First-principles data

gallium orthovanadate (GaVO₄) (I4̄) by an optimally tuned hybrid (PBE-based, with a spin-orbit correction) → calculated smallest vertical gap minus fundamental gap at the optimally tuned hybrid level 0.26 eV
Ta2N (P-31m), (11-21) surface by r2SCAN+rVV10 → surface energy per unit area 2.79 J/m^2